Simulation summary

r2SCAN+SOC predicts that Fe2P-type Pt$_2$Ge (remark: The undoped crystal's own electrons and holes change the coefficient by 10 μV/K or more up to 10²¹ per cm³ at 300 K, up to 10²¹ at 600 K and up to 10²¹ at 900 K, and the second set's often at heavier doping and lower temperature too. Those values hang on the overlap, and on giving electrons and holes the same relaxation time. HSE06 gives these bands no gap) has an intrinsic thermopower at room temperature of 3 uV/K, an intrinsic thermopower at 600 K of 6 uV/K and an intrinsic thermopower at 900 K of 8 uV/K.

r2SCAN+SOC gives NaHg$_2$O$_2$I in P6$_2$22, No. 180 an undoped a-axis Seebeck coefficient at 900 K of -459 uV/K and a Seebeck coefficient along c at zero doping and T = 900 K of -815 uV/K.

r2SCAN+SOC predicts that Bi$_3$AsSe$_3$ in P2$_1$/m, No. 11 (remark: The undoped crystal's own electrons and holes change the coefficient by 10 μV/K or more up to 10¹⁹ per cm³ at 300 K, up to 10²⁰ at 600 K and up to 10²⁰ at 900 K, and the second set's often at heavier doping and lower temperature too. Those values, of which some even have their sign reversed, hang on the gap, and on giving electrons and holes the same relaxation time. r2SCAN usually makes a gap too narrow. HSE06 gives these bands a gap of 0.04 eV) has a Seebeck coefficient α (undoped, direction of maximum σ, T = 300 K) of 42 uV/K, a Seebeck coefficient α (undoped, direction of maximum σ, T = 600 K) of -8 uV/K, a Seebeck coefficient α (undoped, direction of maximum σ, T = 900 K) of -51 uV/K, a Seebeck coefficient α without doping (second most conductive axis, T = 300 K) of -153 uV/K, a Seebeck coefficient α without doping (second most conductive axis, T = 600 K) of -156 uV/K and a Seebeck coefficient α without doping (second most conductive axis, T = 900 K) of -151 uV/K.

HSE06+SOC gives AlGeTe$_3$ in P$\bar{3}$1m, No. 162 an intrinsic thermopower at 900 K of -146 uV/K.